[r²SCAN] P21/c monoclinic HfO₂ with cation-site Gd (12.5%) and anion-site F (6.25%), zero stress, one Hf₂₈Gd₄O₆₀F₄ special quasirandom structure (SQS) (remark: not checked against measurements): E − E_Pca2_1 = -46.5 meV per formula unit
[DD-PBE0 on HSE06 geometries] monoclinic HfO2 (P21/c), F on O's site next to Nb on Hf's site, charge 0, spin 1, on the O site with 3 Hf at a mean 2.08 Å, about C1 symmetry, nucleus: F with 2 Hf at 2.12 to 2.23 Å and 1 Nb at 2.22 Å, part of the defect, 2.22 Å from the atom with the most spin: isotropic ¹⁹F hyperfine coupling constant = -0.83 MHz, anisotropic ¹⁹F hyperfine constant b (A∥ = a + 2b) = 10.7 MHz, spin-up minus spin-down electron count in the atom's Voronoi cell = 0.059 electrons
[r2SCAN+rVV10 on rescaled rev-vdW-DF2 geometries] atomic Si on the stepped Mo(321) surface, 1.8 Si atoms/nm², most stable site (remark: the same calculation in rev-vdW-DF2 missed its lab check on pure metals): adsorption energy of Si w.r.t. the bulk Si chemical potential, negative if exothermic = -1.67 eV
[r2SCAN ΔSCF on r2SCAN+rVV10 geometries] (101)-oriented α-cristobalite SiO₂ with a single-silanol surface concentration of 4.9 × 10¹⁴ cm⁻², C atom (in C4H12NO3Si; bonded to 3 H and C; one of 2 alike) of the adsorbed product of the step O-SiH2(NEt2)* + O3 → O-SiH(NEt2)(OOOH)* (earlier: SiH2(NEt2)2 binds at O-H and loses NEt2 as HNEt2), adsorbed at an areal density of 0.61/nm² (remark: not checked against measurements; the product may have lower forms): C 1s binding energy shift vs. C bonded to 3 H and C in gas-phase BDEAS = 0.03 eV, initial-state part of the C 1s shift (relative to C bonded to 3 H and C in gaseous SiH2(NEt2)2) = 0.58 eV, final-state (screening) part of the C 1s shift (relative to C bonded to 3 H and C in gaseous SiH2(NEt2)2) = -0.55 eV
[HSE06 on r2SCAN geometries] In-Ga-Zn oxide (amorphous, 1:1:4 metal atomic ratio), Ga atom (with a share of the trapped electrons; neighbours O at 1.89, 1.90 and 2.00 Å; nearest metal Ga at 2.65 Å; 1.51 Å from the defect) at an O vacancy (charge 0; the missing O was bonded to 2 Ga and 2 Zn; nearest metals Ga at 1.5 Å, Ga at 1.6 Å, Zn at 2.5 Å, Zn at 2.8 Å and Zn at 3.3 Å) (remark: such values missed their lab check; a learned potential made the glass; includes a lasting rearrangement of the glass; the sign means little, as η is near 1): nuclear quadrupole coupling constant C_Q of ⁷¹Ga = 18.9 MHz, quadrupolar asymmetry = 0.87
[B3LYP-D4/C-PCM] second intermediate in the aqueous cleavage of the Si-Si bond of Si(OH)3-SiH(SiH3)2 (a cluster model of silicon) by HF, 3 further explicit waters, etchant at 1 mol/L, associative path; at this point: with the bond broken and a new group on the center: interatomic distance r(Si-Si) for the bond to the departing group = 4.179 Å, Si–F bond distance (new bond) = 1.609 Å, entering group–reaction centre–leaving group bond angle = 102 deg
[optB88-vdW//rev-vdW-DF2] SiH₂I₂ adsorbed on a silicon-terminated CoSi₂(111) slab precovered with 5.4 cobalt atoms per nm², in-plane cell area 1.12 nm² (remark: the same calculation in rev-vdW-DF2 missed its lab check on clean surfaces; an adsorbed state may be short-lived; it may split as it lands; it binds differently on the clean surface): change in adsorption energy relative to the clean surface (positive = weaker binding) = -2.16 eV
[PBEsol ΔSCF on r2SCAN+rVV10 geometries] bare Ta(110) surface, surface Ta atom (bonded to 2 H and 10 Ta, and to C and Si of the adsorbate; 0.2 Å above the adsorbate-free surface's top heavy atom) beside reacted SiHMe3 (split into C3H9Si (on Ta) and H (on Ta)), adsorbed at an areal density of 0.81/nm² (remark: its lab check passed, but had no case like this; other products may be lower): Ta 4f7/2 BE (vs. E_F, one-point calibration to experiment) = 22.24 eV, tantalum 4f7/2 core-electron binding energy shift (ΔCEBE) from the same level in the substrate = 0.67 eV
[RPBE//r2SCAN+rVV10] hydroxylated m-ZrO₂(1̄11) with 4.5 bridging OH per nm², reaction O-Ti(NMe2)3* + H2O → O-Ti(NMe2)2(OH)* + HNMe2 (co-reactant's ligand exchange; following O-H* + Ti(NMe2)4 → O-Ti(NMe2)3* + HNMe2; the grafted Ti is bonded to two O of the surface), in-plane supercell area of 1.33 nm² (remark: not checked against measurements): E_ads before reaction (negative = bound) = -0.48 eV, reaction energy from separated reactants to separated products = -0.83 eV, overall reaction energy at the most favourable site found (isolated reactants → isolated products) = -1.47 eV, reaction energy ΔE_r before product desorption, referenced to the separated reactants = 0.30 eV
[optB88-vdW//rev-vdW-DF2] the reaction SiH2Cl2* → SiHCl2* + H* on Ni/Si-terminated NiSi(111) precovered with 8.6 CO per nm², 1.16 nm² cell (remark: the same calculation in rev-vdW-DF2 missed its lab check on clean surfaces' barriers; the barrier may be too high, as the path starts above the reactants' lowest state): transition-state energy relative to the gas-phase reactant = 1.00 eV, transition-state destabilization relative to the clean surface, both energies referenced to the gas (positive = less stable) = 1.22 eV
[PBE0-D3(BJ)//ωB97X-D3(BJ)] gas-phase abstraction Al(CH3CH(CH3)O)(CH3)2 + CF3 → Al(CH3CH(CH3)O)(CH2)(CH3) + CHF3: enthalpy change of the reaction at 298 K = -22.4 kJ/mol
[RPBE at r2SCAN's lattice] β-SiC, complex formed by a C vacancy and a B-for-Si substitution (VC–BSi), 3C polytype, charge +1, C3v symmetry, local vibrational mode: the only one, mostly of atoms other than the defect's B, 2-fold degenerate, in a phonon gap (remark: its lab check passed, but had no case like this): wave number within the harmonic approximation = 691 1/cm
[r2SCAN+rVV10] silicon-rich hydrogenated amorphous silicon nitride (SiN:H) with 13% H (modelled as Si52N56H16), reaction Si-Si + HCl → Si-Cl + H-Si of one molecule with one Si-Si bond, at one 2.28 Å bond picked as typical, with the attacked Si bonded to 2 N and 2 Si, and the leaving Si to 2 N and 2 Si at angles of 86°, 102° and 119° to the bond (remark: the glass is a bond-switching model): ΔZPE of the pre-reaction complex (vs. free molecule + bare glass) = 0.07 eV
[transition-state theory on rev-vdW-DF2//r2SCAN+rVV10] clean InN(10-10), reaction PH3(g) → PH2* + H* (dissociative adsorption; PH2 goes to the N atom and H to the In atom) at two bonded surface atoms (bare In and bare N), 1.61 nm² cell (remark: r2SCAN+rVV10 missed its lab check on barriers): log10 of the reaction rate per free site in s⁻¹ from the gas at 1 Torr and 400 °C = 4.4, log10 of the reaction rate per free site in s⁻¹ from the gas at 1 Torr and 550 °C = 3.9, log10 of the reaction rate per free site in s⁻¹ from the gas at 1 Torr and 700 °C = 3.7, log10 of the rate constant in s⁻¹ from the adsorbed state at 400 °C = 6.5, log10 of the rate constant in s⁻¹ from the adsorbed state at 550 °C = 7.5, log10 of the rate constant in s⁻¹ from the adsorbed state at 700 °C = 8.1
[rev-vdW-DF2] a-InGaZnO₄ terminated by OH at an areal density of 6.9 nm⁻², band of the skeletal bend at C bonded to three C and N (mixed with the skeletal bend at SiH2 bonded to N and O; the 3rd highest in wavenumber of 3 such; one mode per cell) at the reacting site before the step O-H* + O-SiH2(NHtBu)* → (O)2SiH2* + tBuNH2 (earlier: SiH2(NHtBu)2 binds at O-H and loses NHtBu as tBuNH2), in-plane cell area of 1.2 nm² (remark: not checked against measurements; one small patch, and a learned potential made the glass): integrated IR absorption intensity per cell, polarised along the surface normal = 0.0 km/mol
[rev-vdW-DF2] the reaction cyclo[C(CH3)CH2CH2CH2CH]* → cyclo[C(CH3)CH2CH2CHCH]* + H* on Al-terminated D023-ZrAl3(110) (remark: this method missed its lab check): energy barrier for the surface reaction from the adsorbed initial state = 1.03 eV, transition-state energy relative to the gas-phase reactant = 0.14 eV
[HSE06 on r2SCAN geometries] In-Ga-Zn oxide (amorphous, 4:2:3 metal atomic ratio), O atom (bonded to 2 In and 2 Zn; 3.18 Å from the defect) at an O vacancy with one H 2.2 Å away (charge -1; as H on metal; the missing O was bonded to 2 In and 2 Ga; the metals nearest to the vacant site are In at 1.5 Å, Zn at 1.7 Å, In at 2.3 Å, Ga at 2.8 Å and Ga at 3.7 Å) (remark: such values missed their lab check; a learned potential made the glass; metals trap two of the electrons, and in HSE06 such forms are almost never as stable as charge +1): ¹⁷O quadrupole coupling C_Q (eQV_zz/h) = 1.24 MHz
[r2SCAN ΔSCF] a-GaZnO (Ga:Zn = 1:1), Ga atom (with a share of the trapped electrons; neighbours O at 1.85, 1.86 and 1.94 Å; nearest metal Ga at 2.31 Å; 1.98 Å from the defect) at an O vacancy holding one H (charge -1; as H on metal; the missing O was bonded to 2 Ga and 1 Zn; nearest metals Ga at 1.4 Å, Ga at 2.0 Å, Zn at 2.0 Å, Ga at 3.3 Å and Ga at 3.5 Å) (remark: not checked against measurements; a learned potential made the glass; metals trap two of the electrons; includes a lasting rearrangement of the glass; without the cell's charged background, about 0.2 eV higher per unit of positive charge): Ga 2p BE shift vs. mean Ga BE of the defect-free film = -0.61 eV
[r²SCAN] CaF2 (Fm-3m), Na on Ca's site next to a vacancy of F, in its lowest form at each charge (remark: one charge would lose its carrier to a band; not checked against measurements): (1+/0) charge transition level above the VBM = -0.22 eV, pressure coefficient of the (+1/0) transition level relative to the valence band maximum = -8 meV/GPa, pressure coefficient of the energy separation from the (+1/0) level up to the CBM = 75 meV/GPa
[r2SCAN+rVV10] a free-standing (001) film of 6 cation layers cut from polar orthorhombic (Pca21) ZrO2, polar axis c, 1×2 cell, with 2 × (OH⁻ added on the positive face and H⁺ added on the negative face), doped with 1 Ba for Zr and 1 O vacancy per 53 Å² cell, dopants in the outermost cation layer at the polarization's positive face (remark: not checked against measurements; includes a lasting rearrangement of the host): mean Δ bond vector, doped vs undoped, cation layer 1 from the positive end of the polarization = 0.83 Å, mean Δ bond vector, doped vs undoped, cation layer 2 from the positive end of the polarization = 0.24 Å, mean Δ bond vector, doped vs undoped, cation layer 3 from the positive end of the polarization = 0.07 Å, mean Δ bond vector, doped vs undoped, cation layer 4 from the positive end of the polarization = 0.03 Å, mean Δ bond vector, doped vs undoped, cation layer 5 from the positive end of the polarization = 0.01 Å, mean Δ bond vector, doped vs undoped, cation layer 6 from the positive end of the polarization = 0.01 Å
[LAK on r2SCAN geometries] In-Ga-Zn oxide (amorphous, 2:1:1 metal atomic ratio), O atom (bonded to 2 In, 1 Ga and 1 Zn; 2.78 Å from the defect) at an O vacancy with one H 3.7 Å away (charge -1; as H on metal; the missing O was bonded to 1 In, 1 Ga and 1 Zn; the metals nearest to the vacant site are In at 2.2 Å, In at 2.6 Å, Ga at 3.3 Å, Zn at 3.6 Å and Ga at 3.8 Å) (remark: such values missed their lab check; a learned potential made the glass; it may ionize in a larger cell; metals trap two of the electrons, and in HSE06 such forms are almost never as stable as charge +1; includes a lasting rearrangement of the glass): ¹⁷O quadrupole coupling C_Q (eQV_zz/h) = 3.26 MHz
[HSE06-D3(BJ)//r2SCAN+rVV10] Ge(110), with one H on each top Ge atom, etch step (*Ge)(*GeH)Ge(OH)2 + H2O(g) + H2O(g) → (*Ge)Ge(OH)3 + *GeH2 + H2O(g) (H2O breaking the Ge-Ge chain bond, with a second H2O as the proton's relay; once the site has reacted with 1 H2O), 1.36 nm² cell (remark: r2SCAN+rVV10 missed its lab check on barriers; a higher saddle may lie on the way; the saddle covers only a later part of the step): energy barrier from the adsorbed reactants to the transition state = 2.01 eV, transition-state energy relative to the separated reactants = 1.10 eV
[PBEsol on HSE06 geometries] all-amorphous ZrO₂-on-Al₂O₃ stack, O vacancy (charge 0; 0.5 Å into the amorphous Al2O3 from the interface; nearest its centre are Al at 1.6 Å, Zr at 1.8 Å and O at 2.2 Å) in a stack (remark: atoms' shifts narrowly missed their lab check; one small model of the interface): change in initial-state Al 2p binding energy caused by the defect at one atom 1.6 Å from its centre = -0.46 eV, change in initial-state Zr 3d binding energy caused by the defect at one atom 1.8 Å from its centre = -0.27 eV, change in initial-state O 1s binding energy caused by the defect at one atom 2.2 Å from its centre = 0.21 eV, change in initial-state Al 2p binding energy caused by the defect at one atom 2.4 Å from its centre = -0.34 eV, change in initial-state O 1s binding energy caused by the defect at one atom 2.6 Å from its centre = 0.21 eV, change in initial-state O 1s binding energy caused by the defect at one atom 2.7 Å from its centre = -0.01 eV
[HSE06] interstitial O near the interface of HfO2/SiO2 on Si(001), 2.7 Å into the amorphous SiO2 from interface 2, the first interface of SiO2 with HfO2, bonded to 2 Si at charge -1, bonded to 2 Si at charge -2 (remark: one site in one model; shallow levels aren't counted; its rebonding leaves an atom further out short of a bond): ground-state charge state in the p-type limit (E_F at the Si VBM) = -1 e, stable defect charge at the n-type limit of the Si gap (E_F = E_CBM) = -2 e